Simulation summary

perovskite BaTiO3 supercell of 8 formula units with 1 Ti replaced by Ca and 1 O removed, lowest arrangement found, stress-free, space group P1, pseudocubic axes a ≤ b ≤ c, single domain at 0 K and fixed strain by DFT-PBEsol (remark: the same calculation in r2SCAN+rVV10 missed its lab check; a very soft mode makes the permittivity uncertain along one axis; functionals give different space groups; the cell is polar, so this may be a frozen ferroelectric's response) => mean static permittivity 88.0, static permittivity along a 216
polar Pca2₁ phase of ZrO2 with 3.12 cat.% Sc and H on 1.56% of anion sites, stress-free, one quasi-random Zr31ScO63H cell by r2SCAN+rVV10 => mean static permittivity (at fixed strain) 24.7, static permittivity along the long axis a (at fixed strain) 21.1, static permittivity along b (at fixed strain) 26.3, static permittivity along the polar axis c (at fixed strain) 26.7
vacancy-compensated Lu-doped HfO2 (monoclinic, P21/c) with 6.25% Lu on cation sites and 1.56% vacancies on O sites, clamped to the polar phase's (111) plane at +2% biaxial strain, in its own lowest orientation, one quasi-random Hf30Lu2O63 cell by r2SCAN+rVV10 (remark: not checked against measurements) => mean static permittivity (at fixed strain) 18.0, static permittivity normal to the film (at fixed strain, with its long axis at about 55° to the film's normal, its twofold axis at about 55° to the film's normal and the normal within its obtuse angle) 18.6, mean optical permittivity 4.66, lowest principal static permittivity (at fixed strain) 15.4, middle principal static permittivity (at fixed strain) 18.8, highest principal static permittivity (at fixed strain) 19.9
polar orthorhombic (Pca21) HfO2 with Y on 6.25% of the cation sites and compensating vacancies on 1.56% of the O sites, with the dopants filling adjacent cation planes in turn, normal to the polar phase's b axis, stress-free, Hf30Y2O63 cell by DFT-HSE06 => mean static permittivity (at fixed strain) 21.3, static permittivity along the long axis a (at fixed strain) 18.5, static permittivity along b (at fixed strain) 22.3, static permittivity along the polar axis c (at fixed strain) 23.1
monoclinic (P21/c) Hf0.5Zr0.5O2 with Sc on 6.25% of the cation sites and Cl on 3.12% of the anion sites, stress-free, one quasi-random Hf15Zr15Sc2O62Cl2 cell by DFT (LDA) => mean static permittivity (at fixed strain) 19.0, lowest principal static permittivity (at fixed strain) 15.8, middle principal static permittivity (at fixed strain) 19.8, highest principal static permittivity (at fixed strain) 21.3
monoclinic (P21/c) Hf0.5Zr0.5O2 with Zn on 3.12% of the cation sites and W on 3.12% of the cation sites, stress-free, one quasi-random Hf15Zr15ZnWO64 cell by DFT-r2SCAN => mean static permittivity (at fixed strain) 19.7, lowest principal static permittivity (at fixed strain) 16.3, middle principal static permittivity (at fixed strain) 20.6, highest principal static permittivity (at fixed strain) 22.3
charge-compensated Al-doped tetragonal ZrO2 (P42/nmc) with Al on 12.5% of cation sites and vacancies on 3.12% of O sites, clamped to the polar phase's (111) plane at -2% biaxial strain, in its own lowest orientation, one quasi-random Zr28Al4O62 cell by DFT-PBEsol (remark: the same calculation in r2SCAN+rVV10 missed its lab check; the tetragonal cell is distorted, and is tetragonal only on average) => mean static permittivity (at fixed strain) 28.3, static permittivity normal to the film (at fixed strain, with its fourfold axis at about 55° to the film's normal) 28.7, lowest principal static permittivity (at fixed strain) 23.4, middle principal static permittivity (at fixed strain) 28.8, highest principal static permittivity (at fixed strain) 32.7
Hf0.5Zr0.5O2 in the tetragonal P42/nmc phase with 3.12% gallium and 3.12% phosphorus substitution on the cation sublattice, stress-free, one quasi-random Hf15Zr15GaPO64 cell by DFT-PBEsol (remark: the same calculation in r2SCAN+rVV10 missed its lab check; the tetragonal cell is distorted, and is tetragonal only on average; linear only in small fields) => mean static permittivity (at fixed strain) 40.6, lowest principal static permittivity (at fixed strain) 23.5, middle principal static permittivity (at fixed strain) 46.8, highest principal static permittivity (at fixed strain) 51.3
charge-compensated Sc-doped tetragonal ZrO2 (P42/nmc) with Sc on 12.5% of cation sites and vacancies on 3.12% of O sites, clamped to the polar phase's (111) plane at -2% biaxial strain, in its own lowest orientation, one quasi-random Zr28Sc4O62 cell by DFT-r2SCAN (remark: the same calculation in r2SCAN+rVV10 missed its lab check) => mean static permittivity (at fixed strain) 36.8, static permittivity normal to the film (at fixed strain, with its fourfold axis at about 55° to the film's normal) 38.6, lowest principal static permittivity (at fixed strain) 20.3, middle principal static permittivity (at fixed strain) 43.2, highest principal static permittivity (at fixed strain) 46.9
ZrO2 in the tetragonal P42/nmc phase with 6.25% zinc and 6.25% molybdenum substitution on the cation sublattice, stress-free, one quasi-random Zr28Zn2Mo2O64 cell by DFT-PBEsol (remark: the same calculation in r2SCAN+rVV10 missed its lab check; the tetragonal cell is distorted, and is tetragonal only on average; the cell is held, and may deform if free) => mean static permittivity (at fixed strain) 40.2, lowest principal static permittivity (at fixed strain) 22.6, middle principal static permittivity (at fixed strain) 42.3, highest principal static permittivity (at fixed strain) 55.6
polar orthorhombic (Pca21) HfO2 with Tb on 6.25% of the cation sites and compensating vacancies on 1.56% of the O sites, stress-free, one quasi-random Hf30Tb2O63 cell by r2SCAN+rVV10 => mean static permittivity (at fixed strain) 21.2, static permittivity along the long axis a (at fixed strain) 18.8, static permittivity along b (at fixed strain) 22.4, static permittivity along the polar axis c (at fixed strain) 22.3
polar orthorhombic (Pca2_1) Hf0.5Zr0.5O2, Ca on 3.12% of cation sites, compensating O vacancies on 1.56% of O sites, uncompensated O vacancies on 1.56% of O sites, stress-free, one quasi-random Zr16Hf15CaO62 cell by DFT-r2SCAN (remark: not checked against measurements) => mean static permittivity (at fixed strain) 24.4, mean optical permittivity 5.00, static permittivity along the long axis a (at fixed strain) 21.4, static permittivity along b (at fixed strain) 26.0, static permittivity along the polar axis c (at fixed strain) 25.9
Ca,Ta-codoped polar orthorhombic HfO2 (Pca2₁) with 3.12% Ca and 6.25% Ta on the cation sites, stress-free, one quasi-random Hf29Ta2CaO64 cell by DFT-PBEsol => mean static permittivity (at fixed strain) 22.8, static permittivity along the long axis a (at fixed strain) 20.5, static permittivity along b (at fixed strain) 25.5, static permittivity along the polar axis c (at fixed strain) 22.6
charge-compensated Y-doped tetragonal HfO2 (P42/nmc) with Y on 12.5% of cation sites and vacancies on 3.12% of O sites, clamped to the polar phase's (111) plane at -2% biaxial strain, in its own lowest orientation, one quasi-random Hf28Y4O62 cell by DFT-PBEsol (remark: the same calculation in r2SCAN+rVV10 missed its lab check; the tetragonal cell is distorted, and is tetragonal only on average) => mean static permittivity (at fixed strain) 41.1, static permittivity normal to the film (at fixed strain, with its fourfold axis at about 55° to the film's normal) 56.9, lowest principal static permittivity (at fixed strain) 25.6, middle principal static permittivity (at fixed strain) 34.0, highest principal static permittivity (at fixed strain) 63.8
charge-compensated Ho-doped tetragonal HfO2 (P42/nmc) with Ho on 6.25% of cation sites and vacancies on 1.56% of O sites, stress-free, one quasi-random Hf30Ho2O63 cell by DFT-r2SCAN (remark: the same calculation in r2SCAN+rVV10 missed its lab check; the tetragonal cell is distorted, and is tetragonal only on average; linear only in small fields; functionals disagree widely; the atoms moved further after the cell was relaxed, which leaves some stress) => mean static permittivity (at fixed strain) 46.1, lowest principal static permittivity (at fixed strain) 20.5, middle principal static permittivity (at fixed strain) 41.7, highest principal static permittivity (at fixed strain) 76.0
vacancy-compensated Y-doped ZrO2 (monoclinic, P21/c) with 12.5% Y on cation sites and 3.12% vacancies on O sites, clamped to the polar phase's (001) plane at 0% biaxial strain, in its own lowest orientation, one quasi-random Zr28Y4O62 cell by DFT-PBEsol (remark: not checked against measurements) => mean static permittivity (at fixed strain) 20.1, static permittivity normal to the film (at fixed strain, with its long axis along the film's normal and its twofold axis in the film's plane) 17.4, mean optical permittivity 5.12, lowest principal static permittivity (at fixed strain) 17.3, middle principal static permittivity (at fixed strain) 21.1, highest principal static permittivity (at fixed strain) 22.0
polar orthorhombic (Pca21) Hf0.25Zr0.75O2 with La on 12.5% of the cation sites and compensating vacancies on 3.12% of the O sites, stress-free, one quasi-random Zr21Hf7La4O62 cell by DFT (LDA) (remark: the polar phase is strongly distorted) => mean static permittivity (at fixed strain) 29.6, static permittivity along the long axis a (at fixed strain) 24.2, static permittivity along b (at fixed strain) 29.8, static permittivity along the polar axis c (at fixed strain) 34.8
perovskite SrHfO3 with 1 C for Hf in 8 formula units, stress-free, space group P1, pseudocubic axes a ≤ b ≤ c, single domain at 0 K and fixed strain by DFT-PBEsol (remark: the same calculation in r2SCAN+rVV10 missed its lab check) => mean static permittivity 25.2, static permittivity along a 25.4, static permittivity along b 23.7, static permittivity along c 26.4
N/H anion-site codoped P21/c monoclinic HfO2 at 3.12% and 3.12% of anion sites respectively, stress-free, Hf32O60N2H2 cell by DFT (LDA) => mean static permittivity (at fixed strain) 17.2, lowest principal static permittivity (at fixed strain) 14.6, middle principal static permittivity (at fixed strain) 18.1, highest principal static permittivity (at fixed strain) 19.1
Pca2_1 Hf0.5Zr0.5O2:(Gd,Ge) with 6.25% Gd and 3.12% Ge on the cation sublattice and 1.56% charge-compensating V_O on the O sublattice, stress-free, one quasi-random Zr15Hf14Gd2GeO63 cell by DFT-r2SCAN => mean static permittivity (at fixed strain) 25.1, static permittivity along the long axis a (at fixed strain) 21.0, static permittivity along b (at fixed strain) 26.6, static permittivity along the polar axis c (at fixed strain) 27.7